Simulation summary

1. MoC (molybdenum monocarbide) (space group P6̄m2, hexagonal), Geᵢ diffusion: r²SCAN Bader charge of Ge (at the transition state) 0.25 e, magnetic moment of Ge (at the transition state) 0 μB, relaxation volume (at the transition state) 17.3 Å³, shortest Ge-C distance (at the transition state) 2.01 Å, shortest Ge-Mo distance (at the transition state) 2.28 Å
2. Ir (iridium) (space group Fm3̄m, cubic), cleavage along a (111) plane doped with Ge at Ir sites, germanium sheet concentration 3.91/nm², equivalent to 1 in every 4 primitive planar cells, neutral supercell, split at an interlayer distance of 2.22 Å and then relaxed, Ge on the exposed face: r²SCAN Bader charge of Ge 0.63 e, shortest Ge-Ir distance 2.557 Å, height of Ge above the outermost host atom 0.23 Å
3. rutile germania, substitutional Cd impurity at the Ge site (Cd_Ge), charge -2, atom: Ge with 6 O at 1.80 to 1.94 Å, 2.9 Å from the defect: r²SCAN Bader charge of Ge (ground state) 2.61 e, change in the Bader charge of Ge (from the perfect crystal) 0.03 e
4. Nb₄N₃ (space group I4/mmm, tetragonal), substitutional Ge impurity at the Nb site (Ge_Nb), most favorable crystallographically distinct site: r²SCAN Bader charge of Ge -0.54 e, magnetic moment of Ge 0 μB, relaxation volume 5.7 Å³, shortest Ge-Nb distance 2.44 Å, shortest Ge-N distance 2.77 Å
5. Ge(100)-(2×1), with one H on each dimer atom, surface Ge atom (bonded to 3 Ge, and to N of the adsorbate; 0.1 Å above the adsorbate-free surface's top heavy atom) beside the adsorbed product of the step Ge-H* + SiH3(NiPr2) → Ge-NiPr2* + SiH4, coverage 0.78 per nm²: r²SCAN on r²SCAN+rVV10 geometries (remark: the product may have lower forms) Bader charge of Ge (ground state) 0.61 e, Bader charge of Ge (with the core hole, counting its charge) 0.37 e
6. V₂N (divanadium nitride) (space group P3̄1m, trigonal), Geᵢ diffusion: r²SCAN Bader charge of Ge (at the transition state) -0.62 e, magnetic moment of Ge (at the transition state) 0 μB, relaxation volume (at the transition state) 15.4 Å³, shortest Ge-V distance (at the transition state) 2.15 Å, shortest Ge-N distance (at the transition state) 2.59 Å
7. alpha-aluminum oxide, Ge–Ca defect pair (Ge_Al–Ca_Al), charge 0, atom: Ge with 6 O at 1.89 to 1.92 Å, part of the defect: r²SCAN Bader charge of Ge (ground state) 2.52 e
8. 4H-SiC (space group P63mc), Ge on Si's site next to Ge on Si's site, 4H polytype, charge 0, on the Si site with 4 C at 1.89 to 1.90 Å, atom: Ge with 4 C at 1.95 to 1.97 Å, part of the defect: r²SCAN Bader charge of Ge (ground state) 1.50 e
9. Ge at an Mo site in a-MoN, averaged over sites: r²SCAN (remark: a learned potential made the glass) Bader charge of Ge 1.17 e, Bader volume of Ge 11.2 Å³, magnetic moment of Ge 0 μB, distance from Ge to its nearest atom 1.91 Å
10. a-SiO₂ with OH coverage of 4.1 nm⁻², Ge atom (in F2Ge; bonded to 2 F, and to 2 O of the surface) of the adsorbed product of the step O-H* + O-GeF3* → (O)2GeF2* + HF (earlier: GeF4 binds at O-H and loses F as HF), at a coverage of 0.69/nm²: r²SCAN on r²SCAN+rVV10 geometries (remark: one small patch, and a learned potential made the glass; the surface is metastable, as it has a lower form; the product may have lower forms) Bader charge of Ge (ground state) 2.63 e, Bader charge of Ge (with the core hole, counting its charge) 2.99 e, adsorbate's gain of Bader electrons with the core hole (which overstates the charge transfer) 0.40